Calculated properties

r2SCAN+rVV10 gives the reaction Si-O + HCl → Si-Cl + H-O of one molecule with one Si-O bond in OSG network (SiCOH) of composition Si32C16O48H32 whose bridging units are 25% CH2 (at one 1.63 Å bond picked as typical, with the attacked Si bonded to 3 O and 1 C, and the leaving O to 2 Si at an angle of 140° to the bond) (remark: this method missed its lab check on reaction energies; the glass is a bond-switching model; the attacked bond doesn't fully break) an overall reaction energy from the free gas molecule and guest-free glass to the product (negative if downhill) of 1.02 eV.
rev-vdW-DF2 gives CpTiCl3* + AlI2* → CpTiCl2* + AlClI2* on the Al-terminated γ-TiAl(110) surface (remark: this method puts whole depositions too far uphill) a ΔrE for separately adsorbed species of -0.95 eV.